DFT results

We ran hybrid DFT (HSE06) on Zn on Al's site in InAlP2 (space group P-4m2) (with the pure elements as reservoirs) (remark: not checked against measurements) and found that its formation energy for EF in the middle of the band gap is 0.86 eV, its energetically most favorable charge state, Fermi level halfway between VBM and CBM is -1 e, its formation energy at the VBM for charge state 0 is 1.80 eV and its formation energy at the VBM for charge state -1 is 2.00 eV.
We ran hybrid DFT (HSE06) on a palladium atom occupying a bismuth lattice site in rhombohedral Bi2Te3 (space group R-3m) (with the pure elements as reservoirs) (remark: a hybrid suits this metal reservoir poorly; not checked against measurements) and found that its formation energy for EF in the middle of the band gap is 0.58 eV, its energetically most favorable charge state, Fermi level halfway between VBM and CBM is -1 e, its formation energy at the VBM for charge state +1 is 0.34 eV, its formation energy at the VBM for charge state 0 is 0.62 eV, its formation energy at the VBM for charge state -1 is 1.01 eV and its formation energy at the VBM for charge state -3 is 2.36 eV.